First-principles data

formula, method, base-10 logarithm of the contact resistivity in Ω·cm²
"B_Ge substitutional defect with 1 Ti, 2 Ge and 1 Si nearest neighbors at site 3 in plane 1 of Si0.5Ge0.5/a-Ti0.33(Si,Ge)0.67 interface sample 2", "a tunnelling model on r2SCAN (our DFT code, unrelaxed)", -9.29
"P for Si in the film (site 13, with 6 Ti and 1 Si as neighbours) at a contact of amorphous Ti0.50Si0.50 on Si, sample 8", "a tunnelling model on r2SCAN (VASP, relaxed)", -9.18
substitutional Al on Si site 5 (7 Ti and 1 Si neighbors) in the film of the amorphous Ti0.50Si0.50/Si contact (sample 9), "a tunnelling model on r2SCAN (VASP, relaxed)", -8.54
"P_Si on the film side of the a-Ni0.50Si0.50/Si contact (sample 2, site 4, coordinated by 6 Ni)", a tunnelling model on HSE06+SOC, -8.80
"Al_Ge on the film side of the a-Ti0.33(Si,Ge)0.67/Si0.5Ge0.5 contact (sample 4, site 4, neighbors: 2 Ti + 3 Ge + 1 Si)", "a tunnelling model on r2SCAN (VASP, relaxed)", -8.90
"arsenic replacing silicon at site 1 (surrounded by 1 Ge and 3 Si) in atomic layer 4 of sample 2 of an amorphous Ti0.50(Si,Ge)0.50 contact on Si0.5Ge0.5", a tunnelling model on HSE06+SOC, -9.42
"In substituting for Si in plane 2 (site 1, 4 Si neighbors) at the a-Ti0.33Si0.67/Si interface, sample 2", "a tunnelling model on r2SCAN (our DFT code, unrelaxed)", -9.26
"Sb substituting for Si in plane 4 (site 1, 4 Si neighbors) at the a-Ti0.50Si0.50/Si interface, sample 11", "a tunnelling model on r2SCAN (VASP, relaxed)", -9.47
"substitutional Ga on Si site 11 (6 Ti, 1 Ge and 2 Si neighbors) in the amorphous Ti0.50(Si,Ge)0.50 contact layer on Si0.5Ge0.5 (sample 4)", "a tunnelling model on r2SCAN (VASP, relaxed)", -9.03
"Sn substituting for Ge in plane 2 (site 5, 3 Ge and 1 Si neighbors) at the a-Ti0.50(Si,Ge)0.50/Si0.5Ge0.5 interface, wide sample 9", "a tunnelling model on r2SCAN (VASP, relaxed, force limit: 0.01)", -8.89
"phosphorus replacing silicon at site 1 (surrounded by 2 Ge and 2 Si) in atomic layer 4 of sample 1 of an amorphous Ti0.62(Si,Ge)0.38 contact on Si0.5Ge0.5", a tunnelling model on HSE06+SOC, -9.40
Si/amorphous Ti0.50Si0.50 interface (sample 7) with B in place of Si at site 4 of layer 2 (neighboring atoms: 1 Ti and 4 Si), "a tunnelling model on r2SCAN (VASP, relaxed)", -9.08